{"compound": "GaTi₄SbO₁₂", "space_group": "P2/m", "method": "r²SCANh", "bandgap calculated with spin–orbit coupling (SOC) [eV]": 3.47, "ρ_calc [g/cc]": 5.03, "decomposition energy (negative if stable) [meV per atom]": 18}
{"compound": "Zn₆In₃GaAl₂S₁₅", "space_group": "P31m", "method": "hybrid DFT (HSE06)", "bandgap calculated with spin–orbit coupling (SOC) [eV]": 2.30}
{"compound": "Mg2Al4ZrSiN8", "space_group": "Pm", "method": "hybrid DFT (HSE06)", "bandgap calculated with spin–orbit coupling (SOC) [eV]": 3.05}
{"compound": "Cd₈Te₇Se", "space_group": "F-43m", "method": "hybrid DFT (HSE06)", "bandgap calculated with spin–orbit coupling (SOC) [eV]": 1.11}